Calculated properties

When YBiS2Se (space group P2/m, monoclinic) is calculated with PET-OMAD-S+D3(BJ) (machine-learned potential), the V/N is 24.8 Å³ per atom.

We ran r²SCAN on Mg2CdZnS4 (space group R3m, rhombohedral) and found that its theoretical Eg (direct) is 1.789 eV.

We ran PBEsol on TiF4 (space group Fdd2) and found that its static dielectric constant κ is 11.5.

We ran PBEsol on RbMg4Sb3 (space group P4/mmm) (at 2 GPa) (remark: doubtful) and found that its static dielectric constant κ is 14.7.

When Fe2Pd3Ni (space group C2/m, monoclinic) is calculated with r²SCAN, the frequency of the lowest Γ-point optical mode (negative values denote imaginary frequencies) is 98.29 1/cm.

When V3W5 (space group Im-3m) (on the lattice of Nb3W5) is calculated with HISS, the density of states N(E) averaged over approximately EF ± 0.2 eV is 0.684 states/eV per atom.

When Sr2HfPtO6 (space group C2/m, monoclinic) (+3% biaxial strain in the (001) plane) is calculated with SOGGA11-X, the theoretical Eg (direct) is 5.768 eV.

We ran PBEsol on Ba2SrNa (space group Cmmm, orthorhombic) (on the lattice of Ba2SrCa) and found that its electron-phonon interaction constant lambda is 0.447 and its electronic mean free path ℓ at 300 K is 4.042 nm.

We ran PBEsol on Ga3InN4 (space group R3m) and found that its V/N is 12.4 Å³ per atom.

We ran HISS on WRhNi4 (space group F-43m, cubic) and found that its theoretical band gap is 0.00 eV.

When GeSi3O8 (space group Pmmm) is calculated with HSE06+BSE, the refractive index n at 589 nm with electron-hole interaction is 1.856.

When Mn2IrGe (space group P4/mmm, tetragonal) is calculated with PBEsol, the magnetic moment is 1.28 Bohr magnetons per atom.

When MgZn4Se2Te3 (space group R3m, rhombohedral) (-1% uniaxial strain along [1-100]) is calculated with HSE06, the V/N is 27.3 Å³ per atom.

We ran MACE-MPA-0 (machine-learned potential) on BaPtO3 (space group C2/m) and found that its V/N is 16.1 Å³ per atom.

When LaRu2Sb2 (space group I4/mmm, tetragonal) is calculated with HSE06, the elastic modulus C33 is 188.9 GPa, the elastic modulus C44 is 65.19 GPa, the Poisson's ratio (Hill) is 0.273, the polycrystalline P-wave velocity is 4.888 km/s, the aggregate shear-wave velocity VS is 2.730 km/s and the Debye temperature from elastic constants is 324.9 K.

Experiment gives unstrained Sc2Si2O7 (thortveitite, C2/m) a refractive index of 1.809 (single crystal, at 589 nm, greatest principal value). We ran r2SCAN+D3(BJ)-ATM on thortveitite (Sc2Si2O7) (space group C2/m) (-3% biaxial strain in the (100) plane) and found that its frequency of the lowest Γ-point optical mode (negative values denote imaginary frequencies) is 133.5 1/cm, its one-third of the trace of the high-frequency dielectric tensor is 3.368 and its mean long-wavelength refractive index is 1.835.

When BaZnTe2O7 (space group Ama2, orthorhombic) (-1% biaxial strain in the (001) plane) is calculated with r2SCAN+D3(BJ)+SOC, the strain-induced change in total energy is 1.868 meV per atom and the average in-plane stress (tensile positive) is -2.155 GPa.

We ran MS-B86bl on GdIr2Ga2 (space group I4/mmm, tetragonal) (-2% uniaxial strain along [001]) and found that its density of states N(E) averaged over approximately EF ± 0.2 eV is 0.449 states/eV per atom, its spin polarization near the Fermi level is -13.44 %, its maximum site-projected spin moment is 6.891 μ_B, its strain-induced change in total energy is 3.715 meV per atom and its σ (uniaxial, tension positive) is -3.366 GPa.

When WNb2CN2 (space group Amm2, orthorhombic) is calculated with PBEsol, the formation enthalpy is -0.89 eV atom⁻¹.

We ran WC on FeGa2Si (space group P6_3/mmc, hexagonal) and found that its density of states N(E) averaged over approximately EF ± 0.2 eV is 0.414 states/eV per atom.

We ran PBEsol on TaMoSi4C6 (space group P3m1) and found that its density of states N(E) averaged over approximately EF ± 0.4 eV is 0.322 states/eV per atom.

We ran r2SCAN+SOC on Zn2RhCu (space group P4mm, tetragonal) and found that its density of states N(E) averaged over approximately EF ± 0.2 eV is 0.390 states/eV per atom.

We ran HSE06 on NbIrZn (space group P-62m) (remark: doubtful: it includes the strain energy of another functional's geometry) and found that its formation enthalpy is -0.50 eV atom⁻¹.

When Mg2STe (space group R3m) is calculated with MACE-MPA-0 (machine-learned potential), the V/N is 28.7 Å³ per atom.

We ran vdW-DF-cx on ZrNb2MoS8 (space group P3m1) and found that its magnetic moment is 0.00 Bohr magnetons per atom.

We ran PET-OMAD-S (machine-learned potential) on SnGe3Si (space group Imm2, orthorhombic) and found that its formation enthalpy is 0.05 eV atom⁻¹.

When CaTl2I4 (space group C2/m, monoclinic) (at 3 GPa) is calculated with PBEsol, the static dielectric constant κ is 15.8.

When Mg3Ni2Pd4Sb3 (space group Imm2, orthorhombic) is calculated with MACE-MPA-0 (machine-learned potential), the formation enthalpy is -0.47 eV atom⁻¹.

When antiperovskite Sc3TlC is calculated with PBEsol, the B0 is 106 GPa.

When Mg2GeO4 (spinel, Fd-3m) is measured, the optical gap is 5.1 eV (film, spectroscopic ellipsometry). We ran HSE06@PBE on Mg2GeO4 (space group Fd-3m) (at 9 GPa) and found that its theoretical Eg (direct) is 5.531 eV.

We ran MACE-MPA-0 (machine-learned potential) on LaPdGe2Si (space group I4mm, tetragonal) (+2% biaxial strain in the (100) plane) and found that its V/N is 20.4 Å³ per atom.

We ran SevenNet-l3i5 (machine-learned potential) on TaNbCo3Cu (space group R3m, rhombohedral) (remark: without LO-TO splitting) and found that its highest optical phonon frequency at Γ is 347 1/cm.